Computed values

Crystal & Symmetry & Case & Theory & Remark & Result & measured \\
\hline
InCu$_7$O$_4$ (indium copper oxide) & C2/m & - & vdW-DF2 & - & atomic volume 16.1 Å³ per atom & - \\
LiNbO$_3$ (lithium niobium oxide) & C2/m & under uniaxial strain of +1% in the [010] direction & PBE0@PBE & - & calculated band gap 6.34 eV & unstrained LiNbO3 (R3c): band gap = 4.0 eV (approximate value) \\
NbSn$_3$S$_8$ (niobium tin sulfide) & - & free-standing 2D crystal, in-plane ε$_{xx}$ = ε$_{yy}$ = +1% & CHGNet 0.3.0 (machine-learned potential) & - & strain energy 1.010 meV atom⁻¹; average in-plane stress (tensile positive) 0.403 N/m & - \\
TiSeTe & - & free-standing 2D crystal, uniaxial ε = +1% along the shortest lattice translation & DFT (LDA) & doubtful & work function φ 5.20 eV & - \\
intermetallic TaNbCo$_6$ & P4/mmm & +1.6% biaxial strain in (001), no Poisson relaxation & DFT-PBEsol & doubtful & strain energy 10.54 meV atom⁻¹ & - \\
intermetallic PtCu$_3$ & Pm$\bar{3}$m & - & PET-MAD-S 1.6 (machine-learned potential) & - & atomic volume 12.5 Å³ per atom & - \\
ZnHgSiSe$_4$ & I$\bar{4}$ & - & PET-OMAD-S (machine-learned potential) & - & lowest optical-branch frequency at the BZ center (negative for an imaginary mode) 47.13 1/cm & - \\
intermetallic RuRhAl & I4mm & cell parameters taken from RuCuAl & DFT (LDA) & - & density of states within about 0.2 eV of the Fermi energy 1.418 states/eV per atom; Fermi-surface average of v$_F$ 2.171 10⁵ m/s & - \\